Simulation summary

An In atom (bonded to 5 O; 3.57 Å from the defect) at interstitial H (charge +1; as a hydroxyl; nearest metals Zn at 2.4 Å, Zn at 2.5 Å, Zn at 2.7 Å, In at 3.1 Å and Ga at 3.4 Å) in low-density amorphous InGaZnO4 (5.53 g/cm³) was studied in LAK on r2SCAN geometries (remark: such values missed their lab check, which had only other elements; a learned potential made the glass; includes a lasting rearrangement of the glass), where its quadrupole coupling C_Q of ¹¹⁵In equals 189 MHz.